Computed values

Q: What does r2SCAN give for PtIrTi (space group No. 194)?
A: The density of states within about 0.2 eV of the Fermi level is 0.575 states/eV per atom, the Drude plasma energy (mean over directions) is 4.027 eV, the Drude plasma energy (in the basal plane) is 3.738 eV, the Drude plasma energy (along c) is 4.552 eV, the resistivity times mean free path, ρλ (mean over directions) is 13.66 10⁻¹⁶ Ω m² and the resistivity times mean free path, ρλ (in the basal plane) is 17.08 10⁻¹⁶ Ω m².